DFT results

[PET-MAD-S 1.6 (machine-learned potential)] Cd3MgS2Te2 in P3m1, at 6 GPa (remark: without LO-TO splitting): highest phonon wavenumber at q = 0 (without LO–TO splitting) = 411 cm-1
[vdW-DF3-opt1] 1T-TaS2 in P-3m1, +3.6% uniaxial strain along [11-20]: lowest zone-center optical phonon frequency (negative if imaginary) = 211.2 cm-1